r2SCAN ΔSCF on r2SCAN+rVV10 geometries predicts that a C atom (bonded to 3 H and C; one of 3 alike) of intact adsorbed tBuCOOH on hydroxylated monoclinic HfO2(-111), with 2.3 terminal OH and 2.3 bridging OH per nm² (coverage 0.76 per nm²) (remark: not checked against measurements; at best metastable, as a reacted form is lower) has a core-level C 1s binding-energy shift (relative to C bonded to 3 H and C in gaseous tBuCOOH) of -0.75 eV, an initial-state part of the C 1s shift (relative to C bonded to 3 H and C in gaseous tBuCOOH) of 0.34 eV and a final-state (screening) part of the C 1s shift (relative to C bonded to 3 H and C in gaseous tBuCOOH) of -1.09 eV.
r2SCAN ΔSCF on r2SCAN+rVV10 geometries gives a C atom (in C12H29HfN3; bonded to H, N and C) of the adsorbed product of the step O-Hf(NEt2)3* + H → O-Hf(NEt2)2(NEtCHMe)* + H2 (earlier: Hf(NEt2)4 binds at O-H and loses NEt2 as HNEt2) on α-cristobalite SiO2(101) with 4.9 single silanols per nm² (coverage 0.61 per nm²) (remark: not checked against measurements; the product may have lower forms; about the mean of a spin-split line) a core-level C 1s binding-energy shift (relative to C bonded to 2 H, N and C in gaseous Hf(NEt2)4) of -0.69 eV, an initial-state part of the C 1s shift (relative to C bonded to 2 H, N and C in gaseous Hf(NEt2)4) of 0.56 eV and a final-state (screening) part of the C 1s shift (relative to C bonded to 2 H, N and C in gaseous Hf(NEt2)4) of -1.25 eV.